First-principles data

We ran GW (G0W0@HSE06) on rhombohedral CaCdBr₂ in R-3m, no. 166 and found that its computed band gap is 3.59 eV.